DFT results

intermetallic Zr3Ni2 [P4/mbm, no. 127] was studied in r²SCAN, where its formation enthalpy equals -0.31 eV per atom. Within r²SCAN, the lanthanum gallium silicide La4Ga3Si [Pmm2, no. 25] is found to have a formation enthalpy of -0.73 eV per atom. TlSeO4 [R32, no. 155] was studied in r²SCAN, where its formation enthalpy equals -0.76 eV per atom. CoIr3 [R-3m] was studied in r²SCAN, where its formation enthalpy equals 0.03 eV per atom. BaPtCuBi2 [P21/m] was studied in r2SCAN+rVV10, where its formation enthalpy equals -0.56 eV per atom. TiTaPd2 [P4/mmm] was studied in r²SCAN, where its formation enthalpy equals -0.41 eV per atom. Within r2SCAN+rVV10, C12H8N4O [Fdd2, no. 43] is found to have a formation enthalpy of 0.09 eV per atom. Within r²SCAN, intermetallic Y2RhAgAl4 [Amm2, no. 38] is found to have a formation enthalpy of -0.66 eV per atom. the silver sulfide AgS2 [C2/m, no. 12] was studied in r2SCAN+rVV10, where its formation enthalpy equals 0.00 eV per atom. Hg2TeO5 [Pna21, no. 33] was studied in r²SCAN, where its formation enthalpy equals -0.74 eV per atom. Within r²SCAN, intermetallic MgHf4Rh5 [P4/mmm, no. 123] is found to have a formation enthalpy of -0.88 eV per atom. intermetallic La2ScPt3Al4 [P-4m2, no. 115] was studied in r²SCAN, where its formation enthalpy equals -1.00 eV per atom.